compound, symmetry, method, electron effective mass m* [m_e]
Fr2KBiF6, Fm-3m, r2SCAN meta-GGA, 1.40